Calculated properties

- M-phase (P21/c) ZrO₂ (1̄01) film with 8 layers of metal ions and vacuum on both sides, after adsorption of 5 H₂O per 35 Å² on each of the two surfaces: r²SCAN+rVV10 (remark: not checked against measurements; some molecules are loosely bound and turn easily; sensitive to the arrangement of H) change in ionisation energy from the bare film (from the bulk band edge, mean of both faces) -0.58 eV
- isolated slab with 2 metal-atom layers built from bulk ferroelectric Pca21 Hf₀.₅Zr₀.₅O₂ in the (010) orientation, polar axis along c, alternating Hf and Zr planes, 2 H₂O adsorbed per 27 Å² surface cell on each side: one-shot HSE06 on r²SCAN+rVV10 orbitals and geometries (remark: not checked against measurements; the bare film is only metastable; sensitive to the arrangement of H) change in ionisation energy from the bare film (from the bulk band edge, mean of both faces) -0.27 eV